Calculated properties

formula & symmetry & case & method & remark & result \\
\hline
zinc-blende GaAs & F-43m & Te on As's site next to a vacancy of Ga, net spin 2 μB at charge 0 and 1 μB at charge -1 & HISS & from an extrapolated curve; such barriers missed their lab check, and real ones can be far lower & classical thermal barrier for electron capture from the 1D configuration-coordinate model, starting charge state 0 0.67 eV; classical barrier for hole capture at charge state -1 (configuration-coordinate diagram) 0.14 eV \\
cubic boron nitride & - & carbon on the boron site (C_B), net spin 0 μB at charge +1 and 1 μB at charge 0 & r2SCAN & one charge is never the lowest (negative U); such barriers missed their lab check, and real ones can be far lower & classical barrier for hole capture at charge state 0 (configuration-coordinate diagram) 2.36 eV \\
4H-silicon carbide & - & carbon–fluorine defect pair (C_Si–F_C), on the hexagonal site of Si and the quasi-cubic site of C, and after taking an electron on the hexagonal site of C and the hexagonal site of Si, net spin 1 μB at charge -2 and 0 μB at charge -3, in a metastable form at charge -3 & r2SCAN & one charge is never the lowest (negative U); one charge would lose its carrier to a band; the carrier changes its orbital on the way; such barriers missed their lab check, and real ones can be far lower & classical thermal barrier for electron capture from the 1D configuration-coordinate model, starting charge state -2 0.18 eV; Marcus barrier height for electron trapping at the defect with charge -2 0.18 eV \\
InGaZnO₄ (IGZO) & P2/m, No. 10 & tin–tungsten defect pair (Sn_Ga–W_In), with its cations ordered, on the In site with 6 O neighbours at a mean 2.19 Å, net spin 1 μB at charge +3 and 2 μB at charge +2 & DD-r2SCAN & the same atoms are lower as another defect; the pair isn't bound at some charges; from an extrapolated curve; such barriers missed their lab check, and real ones can be far lower & classical thermal barrier for electron capture from the 1D configuration-coordinate model, starting charge state +3 0.02 eV \\
MgO (magnesium oxide) & - & copper on the magnesium site (Cu_Mg), net spin 1 μB at charge 0 and 0 μB at charge -1 & HISS & such barriers missed their lab check, and real ones can be far lower & classical thermal barrier for electron capture from the 1D configuration-coordinate model, starting charge state 0 0.61 eV; Marcus barrier height for electron trapping at the defect with charge 0 0.61 eV; nonradiative hole capture barrier in the Marcus approximation, charge state -1 before capture 1.36 eV \\
zinc-blende SiGe & F-43m & C on Si's site next to a vacancy of Ge, an ordered alloy, net spin 1 μB at charge -1 and 0 μB at charge -2 & r2SCAN & the same atoms are lower as another defect; from an extrapolated curve; such barriers missed their lab check, and real ones can be far lower & classical barrier for hole capture at charge state -2 (configuration-coordinate diagram) 0.50 eV \\
hexagonal La2O3 & P-3m1 & Ni on La's site, net spin 6 μB at charge +3 and 5 μB at charge +2 & DD-r2SCAN & the same atoms are lower as another defect; the spin is unsure; the host also self-traps holes; such barriers missed their lab check, and real ones can be far lower & classical barrier for hole capture at charge state +2 (configuration-coordinate diagram) 0.00 eV; nonradiative hole capture barrier in the Marcus approximation, charge state +2 before capture 0.00 eV \\
AlN (aluminum nitride) & - & technetium on the aluminum site (Tc_Al), net spin 5 μB at charge -1 and 4 μB at charge -2 & HSE06 & such barriers missed their lab check, and real ones can be far lower & classical thermal barrier for electron capture from the 1D configuration-coordinate model, starting charge state -1 0.02 eV; Marcus barrier height for electron trapping at the defect with charge -1 0.03 eV \\
zinc-blende InP & F-43m & Cr on In's site, net spin 3 μB at charge 0 and 4 μB at charge -1 & DD-r2SCAN & from an extrapolated curve; such barriers missed their lab check, and real ones can be far lower & classical thermal barrier for electron capture from the 1D configuration-coordinate model, starting charge state 0 0.19 eV; classical barrier for hole capture at charge state -1 (configuration-coordinate diagram) 0.93 eV \\
monoclinic hafnium oxide & P2₁/c, No. 14 & carbon–silicon defect pair (C_O–Si_Hf), on the O site with 4 Hf neighbours at a mean 2.20 Å, net spin 1 μB at charge +1 and 0 μB at charge 0 & DD-r2SCAN & it has rearranged away from the named sites; one charge is never the lowest (negative U); the host also self-traps holes; such barriers missed their lab check, and real ones can be far lower & classical barrier for hole capture at charge state 0 (configuration-coordinate diagram) 1.68 eV; nonradiative hole capture barrier in the Marcus approximation, charge state 0 before capture 1.71 eV \\
bixbyite yttrium oxide & - & native oxygen interstitial (Oᵢ), net spin 0 μB at charge +2 and 1 μB at charge +1 & r2SCAN & the carrier changes its orbital on the way; one vibration describes it poorly; one charge would lose its carrier to a band; the host also self-traps holes; such barriers missed their lab check, and real ones can be far lower & classical barrier for hole capture at charge state +1 (configuration-coordinate diagram) 1.60 eV \\
bixbyite indium oxide & - & titanium–vacancy defect pair (Ti_In–V_In), on the In site with 6 O neighbours at a mean 2.18 Å and the In site with 6 O neighbours at a mean 2.19 Å, net spin 1 μB at charge +1 and 0 μB at charge 0 & r2SCAN & one charge is never the lowest (negative U); a lower electronic state was found; such barriers missed their lab check, and real ones can be far lower & classical thermal barrier for electron capture from the 1D configuration-coordinate model, starting charge state +1 0.08 eV; Marcus barrier height for electron trapping at the defect with charge +1 0.05 eV \\